First-principles data

crystal, system, functional, shortest bonded Bi–Cl distance [Å], greatest distance from Bi to a bonded Cl atom [Å], distance from Bi to the nearest coordinated water oxygen [Å], longest Bi–OH2 bond length [Å]
aqueous [BiCl3(H2O)3], "octahedral, singlet", B3LYP-D4/C-PCM with no outer waters, 2.605, 2.616, 2.666, 2.687